Crystal	Case	Theory	Remark	Result
gas-phase ligand exchange CpMo(CO)2(allyl) + GeH4 → CpMo(CO)2H + GeH3CH2CHCH2	-	r2SCAN-D4//ωB97X-D3(BJ)	not checked against measurements	transition-state enthalpy at 298 K (relative to the separated reactants, singlet path, step 2 of 2) 165.7 kJ/mol
RuH2(PF3)3 + N2O → RuH2(O)(PF3)3 + N2 (O transfer, gas phase)	-	PBE0-D3(BJ)//ωB97X-D3(BJ)	the same calculation in ωB97M-V missed its lab check on activation energies; a far lower saddle may exist	transition-state enthalpy at 298 K (relative to the separated reactants, triplet path, step 2 of 2) 142.0 kJ/mol
gas-phase protolysis Sc(acac)3 + HI → Sc(acac)2I + Hacac	Hacac: acetylacetone (enol), acac: acetylacetonate	PBE0-D3(BJ)//ωB97X-D3(BJ)	the same calculation in ωB97M-V missed its lab check on activation energies	transition-state enthalpy at 298 K (relative to the separated reactants, singlet path, step 1 of 2) -32.9 kJ/mol
vapor-phase ligand metathesis of RuOF4 with AlI3 giving RuOF3I and AlFI2	-	PBE0-D3(BJ)//ωB97X-D3(BJ)	not checked against measurements	transition-state enthalpy at 298 K (relative to the separated reactants, singlet path, step 2 of 2) -109.5 kJ/mol
the gas-phase ligand exchange Al(CH3)2Cl + TiCl4 → Al(CH3)Cl2 + Ti(CH3)Cl3	-	r2SCAN-D4//ωB97X-D3(BJ)	not checked against measurements; the saddle lies below the separated products; part of the path wasn't followed, so the barrier may be higher	transition-state enthalpy at 298 K (relative to the separated reactants, singlet path) 5.7 kJ/mol
the gas-phase protolysis SiBr(NH2)3 + NH3 → Si(NH2)4 + HBr	-	PBE0-D3(BJ)//ωB97X-D3(BJ)	the same calculation in ωB97M-V missed its lab check on activation energies	transition-state enthalpy at 298 K (relative to the separated reactants, singlet path, step 1 of 2) 44.8 kJ/mol
vapor-phase ligand metathesis of Rh(CH2CHCH2)(CO)2 with GeH4 giving RhH(CO)2 and GeH3CH2CHCH2	-	PBE0-D3(BJ)//ωB97X-D3(BJ)	not checked against measurements	transition-state enthalpy at 298 K (relative to the separated reactants, singlet path, step 1 of 2) 3.6 kJ/mol
the gas-phase ligand exchange MoO2Cl2 + In(CH3)3 → MoO2(CH3)Cl + In(CH3)2Cl	-	PBE0-D3(BJ)//ωB97X-D3(BJ)	not checked against measurements; DFT didn't confirm the whole path; part of the path wasn't followed, so the barrier may be higher	transition-state enthalpy at 298 K (relative to the separated reactants, singlet path) -5.4 kJ/mol
the gas-phase ligand exchange Co(acac)2 + SiCl4 → Co(acac)Cl + SiCl3OC(CH3)(CHC(CH3)(O))	acac: acetylacetonate	PW6B95-D3(BJ)//ωB97X-D3(BJ)	not checked against measurements	transition-state enthalpy at 298 K (relative to the separated reactants, quartet path, step 1 of 2) 27.1 kJ/mol
the gas-phase oxidative addition Mo(CO)5 + HBr → MoHBr(CO)5	-	ωB97M-V//ωB97X-D3(BJ)	this method missed its lab check on activation energies; part of the path wasn't followed, so the barrier may be higher	transition-state enthalpy at 298 K (relative to the separated reactants, singlet path, step 2 of 2) -40.6 kJ/mol
gas-phase ligand exchange NiCp(NO) + Al(CH3)3 → Ni(CH3)(NO) + Al(CH3)2Cp	-	ωB97M-V//ωB97X-D3(BJ)	not checked against measurements; spin-contaminated	transition-state enthalpy at 298 K (relative to the separated reactants, singlet path, step 1 of 2) -2.5 kJ/mol
gas-phase reaction CoCp2 + Si(OCH3)(OSiH3)3 → Co(CH3O)Cp + Si(OSiH3)3(cyclo[CHCHCHCHCH])	second reactant: a molecular model of a methoxy group; surface modeled: silica	ωB97M-V//ωB97X-D3(BJ)	not checked against measurements; another of the model's groups binds in the highest saddle, which may lie too low; spin-contaminated	transition-state enthalpy at 298 K (relative to the separated reactants, doublet path, step 1 of 2) 140.1 kJ/mol